Simulation summary

additional strontium atom in the amorphous La2O3 matrix, net charge +2, Fermi energy at midgap, cell average over ground-state sites | r²SCAN (remark: not checked against measurements; a learned potential made the glass; the glass settled further in some cells) | solution energy referenced to bulk Sr -4.72 eV | incorporation energy relative to an isolated Sr atom -6.55 eV
NbAl3 (space group No. 139), Ta atom occupying a Nb lattice site | r²SCAN (remark: not checked against measurements) | dissolution energy of Ta with elemental bulk Ta and Nb as reference states 0.43 eV
TaN (space group P-6m2), Cd on Ta's site | RPBE on r²SCAN geometries (remark: not checked against measurements; a structure wasn't relaxed in its final electronic state) | dissolution energy of Cd with elemental bulk Cd and Ta as reference states 5.23 eV
methyl-terminated OSG (SiCOH) with Me/Si = 1.0 (Si22C22O33H66 cell), one NO molecule, deepest energy well in a single cell, centered 2.16 Å from the closest atom of the undisturbed matrix, with a closest contact of 2.45 Å between N and H | r²SCAN on r²SCAN+rVV10 geometries (remark: not checked against measurements; the glass is a bond-switching model; the search can miss sites where the gas takes an electron or reacts) | incorporation energy relative to the isolated gas species (negative if bound) -0.04 eV
additional lanthanum atom in the amorphous In2O3 matrix, net charge +3, Fermi energy at midgap, cell average over ground-state sites | r²SCAN (remark: not checked against measurements; a learned potential made the glass) | solution energy referenced to bulk La -8.37 eV | incorporation energy relative to an isolated La atom -12.30 eV
additional palladium atom in the amorphous Si3N4 matrix, net charge +2, Fermi energy at midgap, cell average over ground-state sites | PBEsol on r²SCAN geometries (remark: not checked against measurements; a learned potential made the glass; the guest binds to a flaw of the glass in some cells; the glass settled further in some cells) | solution energy referenced to bulk Pd 3.04 eV | incorporation energy relative to an isolated Pd atom -1.40 eV
RuTi (space group No. 221), V_Ru–F complex, F adjacent to 1 Ru and 4 Ti, including the cost of creating the Ru vacancy, relative to gas-phase F2 and pure ruthenium | RPBE on rescaled r²SCAN geometries (remark: not checked against measurements) | energy of solution ΔE_sol (ZPE not included) 0.30 eV | energy of solution corrected for zero-point vibrations using r2SCAN frequencies 0.33 eV
PtAl2 (space group No. 225), Zr atom occupying a Pt lattice site | optB86b-vdW on r²SCAN geometries (remark: not checked against measurements) | dissolution energy of Zr with elemental bulk Zr and Pt as reference states 4.27 eV
Re (space group P63/mmc), Nb on Re's site | r²SCAN (remark: not checked against measurements) | solution energy of Nb relative to bulk Nb 0.67 eV
Ti3SiC2 (space group No. 194), Pt atom occupying a C lattice site | optB86b-vdW on r²SCAN geometries (remark: not checked against measurements) | heat of solution of platinum (references: bulk Pt, diamond-phase carbon) 4.49 eV
TiSi2 (space group Cmcm), interstitial N, most stable site, N next to 3 Si and 2 Ti, N taken from NH3 with release of H2 | PBEsol on rescaled r²SCAN geometries (remark: not checked against measurements) | energy of solution ΔE_sol (ZPE not included) 2.18 eV | energy of solution corrected for zero-point vibrations using r2SCAN frequencies 1.78 eV
Mo3Al (space group Pm-3n), C trapped at a vacancy of Mo, C next to 4 Mo and 2 Al, including the vacancy's formation, C taken from diamond, removed Mo referred to the pure element | RPBE on rescaled r²SCAN geometries (remark: not checked against measurements) | energy of solution ΔE_sol (ZPE not included) 3.86 eV